Computed values

tetragonal Cd4MgTe5 (I-4m2); LDA; electron band mass: 0.08 m₀